Computed values

crystal  space group  system  theory  remark  result
Au3GaAl2  P21/m  neutral Al interstitial, 24-atom cell  r2SCAN  -  electronic DOS in a window of about ±0.4 eV centered on the Fermi energy 0.218 states/eV per atom
OsOCl₂  Immm  2D sheet, thickness of 3 layers  HSE06+D3(BJ)  doubtful  electron work function 5.35 eV